Calculated properties

| Crystal | Space group | Case | Functional | Remark | Surface energy [J/m²] | lab value |
|---|---|---|---|---|---|---|
| ordered Sn0.5Si0.5O2(0 1 0) surface | Cmmm | d_slab = 12.9 Å | DFT-r2SCAN | - | 1.42 | - |
| Sc2YN3(10-10) surface | P-3m1 | d_slab = 8.5 Å | DFT-PBEsol | - | 3.14 | - |
| HfO2(1 0 0) surface | P4_2/nmc | d_slab = 5.3 Å | DFT (LDA) | - | 2.13 | - |
| LaIrP(1 1 0) surface | I4_1md | d_slab = 4.4 Å | PET-OMat-S (machine-learned potential) | - | 1.02 | - |
| PdNiGe2(1 0 0) surface | Pmn2_1 | d_slab = 3.6 Å | PBE+rVV10L | doubtful: it includes the strain energy of another functional's geometry | 1.27 | - |
| ordered CdS0.8Se0.2(11-20) surface | R3m | d_slab = 8.3 Å | DFT-r2SCAN | - | 0.42 | - |
| PtNiTe2(11-20) surface | R3m | d_slab = 5.8 Å | DFT-PBEsol | - | 0.63 | - |
| MgO(1 1 0) surface | - | d_slab = 17.9 Å | DFT-PBEsol | - | 2.36 | MgO (Fm-3m): mean surface energy 1 J/m² (298 K, in vacuum) |
| TaP(11-20) surface | P-6m2 | d_slab = 9.9 Å | PET-OMat-S (machine-learned potential) | - | 2.35 | - |
| ordered W0.5Mo0.5Si(10-10) surface | P-3m1 | d_slab = 5.4 Å | PW91 | doubtful: it includes the strain energy of another functional's geometry | 2.04 | - |
| CoAl(11-20) surface | R-3m | d_slab = 6.7 Å | DFT-PBEsol | - | 2.12 | - |
| AlAs(1 1 0) surface | - | d_slab = 8.1 Å | PBE+D3(BJ) | - | 0.95 | - |
| half-Heusler LiCdAs | F-43m | (110) surface, 4.5 Å film | PET-MAD-S 1.6 (machine-learned potential) | - | 0.55 | - |
| AuIn(1 1 0) surface | P4/mmm | d_slab = 10.4 Å | revPBE+D3(BJ) | doubtful: it includes the strain energy of another functional's geometry | 0.96 | - |
| InGaNSb(11-20) surface | P3m1 | d_slab = 5.8 Å | PBE+D4 | - | 0.56 | - |
| Ta2O5(0 1 0) surface | Cmmm | d_slab = 19.5 Å | DFT-r2SCAN | doubtful: it includes the strain energy of another functional's geometry | 0.79 | - |
| TiZrCN(1 1 0) surface | P4/mmm | d_slab = 4.5 Å | DFT-PBEsol | - | 1.55 | - |
| Ti3N2(0001) surface | R-3c | d_slab = 7.2 Å | BLYP | doubtful: it includes the strain energy of another functional's geometry | 2.32 | - |
| BiAs | R3m | (11-20) surface, 8.4 Å film | PET-OMat-S (machine-learned potential) | - | 0.34 | - |
| Mg3H2Cl4(1 0 0) surface | I4/mmm | d_slab = 14.6 Å | r2SCAN+D4 | doubtful: it includes the strain energy of another functional's geometry | 0.25 | - |
| YO(0 0 1) surface | Fm-3m | d_slab = 9.6 Å | DFT-PBE | - | 0.74 | - |
| GaAl2P3(11-20) surface | P3m1 | d_slab = 3.9 Å | DFT-PBE | doubtful: it includes the strain energy of another functional's geometry | 0.66 | - |
| zinc blende ZnS(1 1 0) surface | F-43m | d_slab = 9.6 Å | MACE-MPA-0+D3(BJ) (machine-learned potential) | - | 0.71 | - |
| Ga4PAs2Sb(0 1 0) surface | Cm | d_slab = 10.3 Å | r2SCAN+D3(BJ) | doubtful: it includes the strain energy of another functional's geometry | 0.77 | - |